Calculated properties

## orthorhombic Sr6C in Pnma, orthorhombic
r2SCAN+D3 results
cell volume per atom: 45.7 Å³/atom

## triclinic MoGa6Al7Sb6As7Se in P1, triclinic
r2SCAN+rVV10 results
cell volume per atom: 25.6 Å³/atom

## Ta4MnSi2P in I4/mcm
DFT (r2SCAN) results
cell volume per atom: 14.8 Å³/atom

## hexagonal Sr6RhCu5As6 in P-62m, hexagonal
hybrid DFT (HSE06) results
cell volume per atom: 22.7 Å³/atom